Simulation summary

DFT (r2SCAN) predicts that an O atom (bonded to 1 In and 2 Ga at 1.83 to 2.17 Å) in amorphous InGaZnO4 of low density (5.24 g/cm³) (defect-free, quenched sample 7) (remark: such values missed their lab check; a learned potential made the glass; the sign means little, as η is near 1) has a ¹⁷O quadrupole coupling C_Q (eQV_zz/h) of 4.89 MHz and an EFG tensor asymmetry of 0.95.